{"compound": "monoclinic Al7Cu5Zr", "space_group": "C2, monoclinic", "system": "neutral V_Al (next to 7 Al, 6 Cu and 1 Zr), 26-atom cell", "method": "DFT (r2SCAN)", "mean outward shift of the defect site's first shell of neighbours [Å]": -0.015, "largest shift of a host atom [Å]": 0.060}
{"compound": "rhombohedral Zn4HgTe5", "space_group": "R3m, rhombohedral", "system": "(11-20) face, 6.5 Å film", "method": "DFT (PBEsol)", "ionization energy [eV]": 5.2}
{"compound": "Cr4AlTe8", "space_group": "F-43m", "method": "DFT (r2SCAN)", "lattice constant a [Å]": 11.32}
{"compound": "CaPtGe", "space_group": "Imm2", "method": "DFT (r2SCAN)", "calculated band gap [eV]": 0.0}
{"compound": "tetragonal AlTlAg2S4", "space_group": "I-4, tetragonal", "method": "DFT (PBEsol)", "remark": "doubtful", "hole mass (harmonic mean over directions) [m_e]": 0.383}
{"compound": "monoclinic Co3PdSiGe3", "space_group": "Cm, monoclinic", "system": "(010) face, 8.9 Å film", "method": "DFT (r2SCAN)", "work function [eV]": 4.8}
{"compound": "cubic Cu3MnN", "space_group": "Pm-3m, cubic", "method": "optB86b-vdW", "remark": "doubtful: it includes the strain energy of another functional's geometry", "energy of mixing from Cu4N and Mn4N in the Pm-3m structure [meV/atom]": 237.2}
{"compound": "rhombohedral Ga3In4Sb7", "space_group": "R3, rhombohedral", "system": "neutral Sb_i, 28-atom cell", "method": "hybrid DFT (HSE06)", "calculated widest gap near the Fermi level [eV]": 0.290, "calculated gap between filled and empty levels [eV]": 0.000}
{"compound": "WSe6ICl6", "space_group": "P-1", "system": "neutral Se vacancy (site 3 of 3), 28-atom cell", "method": "r²SCAN+D3(BJ)", "density of states within about 0.4 eV of the Fermi level [states/eV per atom]": 0.576}
{"compound": "monoclinic Nb4AsP3", "space_group": "Pm, monoclinic", "system": "Ge_As (site 2 of 2), 1 in 4", "method": "TM", "remark": "doubtful: it includes the strain energy of another functional's geometry", "substitution energy [eV]": 1.0}
{"compound": "BaAgVTe3", "space_group": "P21/m", "system": "(001) surface, 9.5 Å film", "method": "DFT (r2SCAN)", "density of states within about 0.2 eV of the Fermi level [states/eV per atom]": 0.433, "spin polarisation near the Fermi level [%]": 99.62, "largest spin moment on one atom [μB]": 2.309}
{"compound": "tetragonal ULiN2", "space_group": "I41/amd, tetragonal", "system": "Y_U, 25% Y", "method": "HISS", "net spin moment of the cell [μB]": 1, "largest spin moment on one atom [μB]": 0.876}